[HSE06] LiFeAl2O6 [C2/m, #12], (010) slab, 12.6 Å slab (remark: not the ground state): electron affinity (EA) = 4.68 eV
[r²SCAN] Al5P2As2Sb [Cm, #8], (010) slab, 8.0 Å slab: electron affinity (EA) = 4.16 eV
[HSE06] CsAgTeS3 [P2_1/c, #14], (001) slab, 12.2 Å slab: electron affinity (EA) = 4.26 eV
[TASK] Sb2STe2, freestanding sheet (remark: doubtful): electron affinity (EA) = 4.02 eV
[r²SCAN+D3(BJ)] Y2GeCl2 [R-3m], sheet, 2 layers: electron affinity (EA) = 4.07 eV
[LDA] SnTe [Pnma, #62], freestanding sheet, 2 ML: electron affinity (EA) = 3.93 eV; vs measured: SnTe (cubic, Fm-3m): electron affinity 4.5 eV (298 K)
[r²SCAN] NaIBr2 [P6_3/mmc, #194], (11-20) slab, 9.2 Å slab: electron affinity (EA) = 4.54 eV
[HSE06] rock-salt SrS, (110) slab, 8.4 Å slab: electron affinity (EA) = 1.67 eV
[HSE06] Cs2RbGaF6 [Fm-3m, #225], (110) slab, 12.9 Å slab: electron affinity (EA) = 1.37 eV
[LDA] Rb2HOBr [P2_1/m, #11], (100) slab, 13.1 Å slab: electron affinity (EA) = 1.57 eV
[HSE06] RbKCaH4 [I4mm, #107], (100) slab, 6.6 Å slab: electron affinity (EA) = 0.71 eV
[r²SCAN] orthorhombic V2O5 [Pmmn, #59], (100) slab, 5.3 Å slab: electron affinity (EA) = 5.84 eV; vs measured: V2O5 (Pmmn): electron affinity 6.46 eV